- barium copper silver oxide Ba$_{2}$CuAg$_{3}$O$_{4}$ [#12]: HSE mean distance from Cu to its 2 nearest neighbours 1.827 Å, mean distance from Ag to its 2 nearest neighbours 2.077 Å
- CuAgN$_{2}$C$_{2}$O$_{2}$ [#12]: HSE06+D3 mean distance from Cu to its 2 nearest neighbours 1.889 Å
- Gd3Cu2AgO6 [C2/m]: GGA-PBEsol mean distance from Cu to its 2 nearest neighbours 1.811 Å, mean distance from Ag to its 2 nearest neighbours 1.988 Å
- CuAgGe$_{2}$N$_{2}$O$_{2}$ [#6]: r²SCAN mean distance from Cu to its 2 nearest neighbours 1.864 Å, mean distance from Ag to its 2 nearest neighbours 2.171 Å